Computed values

Within PET-OMat-S (machine-learned potential), Cd2MgZnTe4 (space group P2221, No. 17) (superlattice, 2/2 stacking) is found to have a formation enthalpy of -0.57 eV/atom.

Within optB88-vdW, SiGeTeS3 (space group P2, No. 3) (superlattice, 2/2 stacking) (remark: doubtful: it includes the strain energy of another functional's geometry) is found to have a formation enthalpy of -0.48 eV/atom.

W2HfTiO8 (space group Pmmm, No. 47) (superlattice, 1/1 stacking) was studied in PBE, where its formation enthalpy equals -2.40 eV/atom.

cubic antiperovskite Sr3GeO (space group Pm-3m) was studied in PBEsol, where its formation enthalpy equals -1.47 eV/atom.

Rb2Li2SeS (space group P4mm, No. 99) (superlattice, 1/1 stacking) was studied in PET-OMat-S (machine-learned potential), where its formation enthalpy equals -1.19 eV/atom.

Within SCAN, ThBi3 (space group Pm-3m, No. 221) (remark: doubtful: it includes the strain energy of another functional's geometry) is found to have a formation enthalpy of -0.35 eV/atom.

Within PET-OMat-S+D3(BJ) (machine-learned potential), Zn4P2IBr (space group P3m1, No. 156) (superlattice, 2/2 stacking) is found to have a formation enthalpy of -0.38 eV/atom.

Within SCAN, NbPbSi2C2Sn2 (space group Pm, No. 6) (superlattice, 1/1 stacking) is found to have a formation enthalpy of 0.25 eV/atom.